Simulation summary

aqueous [Au(C2H3O2)(OH)(H2O)2]⁺, square planar, singlet, ligand bound by 1 carboxyl O; ligand, in any protonation state: acetate / B3LYP-D4/C-PCM with no outer waters / maximum harmonic vibrational wavenumber 3734 cm^-1
bare NiAl(110), O atom (bonded to H and C, and to Al of the surface) of intact adsorbed phenol, coverage 1.08 per nm² / RPBE ΔSCF on r2SCAN+rVV10 geometries (remark: not checked against measurements) / core-level O 1s binding-energy shift (relative to O bonded to H and C in gaseous phenol, after adding the adsorbate-free surface's work function) -0.85 eV
near-interfacial V_O defect with one N atom added, a-HfO$_{2}$ on a-In$_{3}$GaZn$_{2}$O$_{8}$, 0.5 angstroms inside the In$_{3}$GaZn$_{2}$O$_{8}$ (amorphous) from interface 2 / HISS (remark: one site in one model; the defect moves or rebonds away from this site; the same calculation in HSE06 missed its lab check) / thermodynamic transition level ε(+5/+1) relative to the valence band maximum of amorphous In$_{3}$GaZn$_{2}$O$_{8}$ 1.95 eV
the aqueous equilibrium [Cd(C2HO4)(H2O)5]⁺ ⇌ [Cd(C2O4)(H2O)4] + H2O + H⁺, ligand, in any protonation state: oxalate / ωB97M-V/C-PCM//B3LYP-D4 with no outer waters and a literature proton hydration energy (remark: the same calculation in ωB97M-V/SMD missed its lab check) / pKa (25 °C) 0.9
In adatom on Cu(100) / transition-state theory on PBEsol with r2SCAN+rVV10's prefactor (remark: the same calculation in r2SCAN+rVV10 missed its lab check on barriers) / single-path hopping rate in the most favorable direction at 25 °C 4.1e+07 s⁻¹ / single-path hopping rate in the most favorable direction at 100 °C 3.7e+08 s⁻¹ / single-path hopping rate in the most favorable direction at 250 °C 4.4e+09 s⁻¹ / single-path hopping rate in the most favorable direction at 400 °C 1.8e+10 s⁻¹
amorphous In-Ga-Zn-O (In:Ga:Zn = 2:1:3), O atom (bonded to 2 In and 2 Zn; 2.61 Å from the defect) at an O vacancy holding one H (charge +1; as H on metal; the missing O was bonded to 4 In; nearest metals In at 2.1 Å, In at 2.2 Å, In at 2.4 Å, In at 2.7 Å and Zn at 3.0 Å) / LAK on r2SCAN geometries (remark: such values missed their lab check; a learned potential made the glass) / C_Q(¹⁷O) 2.38 MHz
a Ga vacancy near the interface of SiO2 on GaN(1-100), 4.3 Å into the GaN from interface 2, at a site bonded to 4 N / HSE (remark: one site in one model) / net magnetic moment (spin only) in charge state -3 0.00 μB / d(N–N), shortest across the vacancy in the -3 charge state 3.50 Å
non-crystalline Ga-Zn oxide of metal composition Ga:Zn = 1:1, Ga atom (bonded to 4 O; 2.62 Å from the defect) at interstitial H (charge -1; as a hydroxyl; nearest metals Zn at 2.5 Å, Ga at 2.6 Å, Ga at 2.6 Å, Zn at 2.7 Å and Zn at 2.9 Å) / LAK on r2SCAN geometries (remark: such values missed their lab check; a learned potential made the glass; metals trap two of the electrons) / ⁷¹Ga NMR quadrupolar coupling parameter C_Q -17.0 MHz
aqueous [Co(C2H4NO2)3]⁻, octahedral, quartet, ligand bound by 3 amine N and 3 carboxyl O; ligand, in any protonation state: glycinate / ωB97M-V/SMD//B3LYP-D4 with 12 explicit outer waters / total IAO charge of the explicit outer hydration shell -0.50 e
clean NiO(100) surface, etch step CH3F(g) → CH3 (on 1 Ni) + F (on 1 Ni) (CH3F breaking its C-F bond), 1.38 nm² supercell / rev-vdW-DF2//r2SCAN+rVV10 (remark: not checked against measurements; no Hubbard U) / E$_{ads}$ of the reactant prior to reaction (more negative = stronger binding) -0.33 eV / reaction energy with the separated reactants as the zero of energy -0.24 eV
elementary step CH$_{3}$OH* → CH$_{3}$O* + H* on O-covered Ru(0001) with 5.9 preadsorbed O atoms per nm², supercell area of 1.02 nm² / RPBE//rev-vdW-DF2 (remark: not checked against measurements) / reaction energy E$_{rxn}$, non-interacting separate adsorbates 0.38 eV
non-crystalline In-Ga oxide of metal composition In:Ga = 1:5, Ga atom (bonded to 4 O; 3.22 Å from the defect) at an O vacancy (charge +2; the missing O was bonded to 3 Ga; nearest metals Ga at 2.2 Å, Ga at 2.6 Å, Ga at 2.9 Å, Ga at 3.1 Å and Ga at 3.1 Å) / r²SCAN (remark: not checked against measurements; a learned potential made the glass; without the cell's charged background, about 0.2 eV higher per unit of positive charge; with the core hole its sign may differ) / initial-state contribution to the Ga 1s binding energy shift from the average over Ga atoms in the defect-free film 0.26 eV / initial-state contribution to the Ga 1s binding energy shift, referenced to the same atom with no defect present 0.02 eV
the aqueous cleavage of the Si-C bond of Si(OH)3-CH3 (a cluster model of a low-k organosilicate) by acid hydrolysis with H3O⁺, 1 further explicit water, etchant at 1 mol/L, dissociative path / ωB97M-V/SMD//B3LYP-D4 (remark: this method missed its lab check; with so few waters the barrier may be far off) / contribution of the gas-phase electronic energy to Δ‡G at T = 25 °C 33.5 kJ mol⁻¹ / continuum solvation correction ΔΔG_solv to the free-energy barrier at 25 °C 81.3 kJ mol⁻¹ / vibrational zero-point term in the activation Gibbs energy at T = 25 °C 1.3 kJ mol⁻¹ / thermal enthalpy part of the Gibbs energy barrier at 25 °C -0.2 kJ mol⁻¹ / -TΔS term in the Gibbs free energy barrier at 25 °C 43.5 kJ mol⁻¹
hydroxylated α-Al$_{2}$O$_{3}$(0001) (15.3 bridging OH/nm²), band of the symmetric Al-O stretch of OH bonded to two Al (one mode per cell) at the reacting site after the step O-H* + (O)2HfCl2* → (O)3HfCl* + HCl (earlier: HfCl4 binds at O-H and loses Cl as HCl, then the grafted group loses Cl as HCl to another O-H), 1.4 nm² surface cell / GGA-PBEsol (remark: such values missed their lab check in r2SCAN+rVV10; the product may have lower forms; less sure, as it couples to atoms that were held) / harmonic normal-mode frequency 633 cm^-1
InGaZnO4 (P2/m), Li on Zn's site next to N on O's site, with its cations ordered, on the O site with 2 Ga + 2 Zn neighbours at a mean 2.03 Å, net spin 1 μB at charge -1 and 0 μB at charge -2 / HISS + one-dimensional multiphonon theory with HSE06 coupling (remark: the pair isn't bound at some charges; depends on where the coupling is taken; such values missed their lab check badly, and real capture can be far faster) / σ$_{n}$(T = 300 K) for direct multiphonon capture of an electron at a defect of charge -1 1.9e-20 cm²
SiO$_{2}$/Si(110) stack, Si atom (bonded to 3 O at 1.61 to 1.63 Å and 1 Si at 2.32 Å; bonded to the added O; 1.3 Å into the amorphous SiO2 from the interface) at a Si dangling bond (backed by two O and one Si) with added OH (charge 0; 1.6 Å into the amorphous SiO2 from the interface) in a stack / HSE06 ΔSCF (remark: atoms' shifts narrowly missed their lab check; one small model of the interface; the frozen core made Si's shifts 12% too large in test molecules; includes this model's interface dipole) / Si 2p CLS vs. the average BE inside defect-free Si 2.31 eV
H loss from cyclo[CH$_{2}$CH$_{2}$CH$_{2}$CH$_{2}$CH$_{2}$CH$_{2}$]* to the surface, giving cyclo[CH$_{2}$CH$_{2}$CH$_{2}$CH$_{2}$CH$_{2}$CH]* + H*, on Al/Ru-terminated RuAl(110) / harmonic transition-state theory on r2SCAN+rVV10//rev-vdW-DF2 (remark: the same calculation in rev-vdW-DF2 missed its lab check on barriers; the slab's lower magnetic state isn't used) / log10 of the rate constant of the forward reaction in s⁻¹ at 200 °C 6.8 / log10 of the rate constant of the forward reaction in s⁻¹ at 300 °C 7.8 / log10 of the rate constant of the forward reaction in s⁻¹ at 400 °C 8.6 / lg(k$_{rev}$/s⁻¹) at 300 °C, site-normalised, unit coverages 6.2 / log10 of the reaction probability per incident gas molecule at 300 °C -0.6
a C dangling bond (backed by three Si) with added Cl near the interface of Al2O3 on 4H-SiC(0001), 1.1 Å into the 4H-SiC from interface 2, the C face, (000-1), of 4H-SiC against Al2O3 / HSE (remark: one site in one model; shallow levels aren't counted; a lower structure may be missing; the passivant also bonds to other atoms; the passivant doesn't stay bonded at the defect; the defect moves or rebonds away from this site; its depth differs with its charge) / thermodynamically stable charge state with E$_{F}$ at the 4H-SiC valence band maximum 0.00 e / q at E$_{F}$ = E$_{CBM}$ (4H-SiC) -2 e
luzonite-type Ga$_{0.75}$Al$_{0.25}$As, H-on-As substitution, ordered alloy / DD-RSH-CAM / nearest-neighbor H-Al distance (charge state +2) 1.67 Å / H off-site displacement, q = +2 0.63 Å / nearest-neighbor H-Al distance (charge state 0) 1.81 Å / H off-site displacement, q = 0 1.25 Å / nearest-neighbor H-Ga distance (charge state -2) 1.62 Å / H off-site displacement, q = -2 1.11 Å
SiHCH$_{3}$ on the Ni/Si-terminated NiSi(010) surface (b < a < c setting) / rev-vdW-DF2 (remark: some starts fell apart, so it may be short-lived) / adsorbate net charge from Bader charge analysis 0.08 e / work function change upon adsorption at one adsorbate per 1.16 nm² -0.45 eV / top harmonic vibrational frequency of the adsorbed species 3032 cm^-1
SiH$_{3}$SiH$_{2}$ on Co/Si-terminated CoSi(100) with 1.3 iPr-amd nm⁻² preadsorbed, 1.56 nm² cell, iPr-amd: N,N'-diisopropylacetamidinate / rev-vdW-DF2 / minimum adsorbate–surface Si–Co distance 2.28 Å / shortest bond between an Si atom of the adsorbate and an Si atom of the surface 2.75 Å / minimum adsorbate–surface H–Co distance 1.54 Å / longest Si–H bond in the adsorbed species 1.80 Å / Si-Si bond length of the adsorbed species 2.41 Å
hexagonal gallium mononitride, Ir-on-Ga substitution, global-minimum configuration found for each charge state / r²SCAN (remark: not checked against measurements) / ε(+2/+1) − E$_{v}$ 0.97 eV / pressure coefficient of ε(+2/+1) − E$_{V}$ -7 meV/GPa / pressure coefficient of E$_{C}$ − ε(+2/+1) 43 meV/GPa
atomic N on the Al-terminated Al3Ti(110) surface, the most weakly bound atom of an adsorbed layer of 10.0 N atoms/nm² (7 per cell), with the others left on the surface, most stable site / rev-vdW-DF2 (remark: the layer reconstructs the surface, and other reconstructions may be lower; metastable, as a structure with a displaced host atom lies over 1 eV lower) / max. host atom displacement (combined effect of all N in the cell) 1.32 Å / elastic energy stored in the cell's host lattice by all its nitrogen atoms 5.36 eV
amorphous SiO$_{2}$ with 4.1 OH/nm², band of the Si-O stretch of OH bonded to Si (one mode per cell) at the reacting site after the step O-H* + SiPh(OMe)3 → O-SiPh(OMe)2* + MeOH, 1.5 nm² surface cell / GGA-PBEsol (remark: one small patch, and a learned potential made the glass; the product may have lower forms) / mean bond distance of the stretching bonds 1.614 Å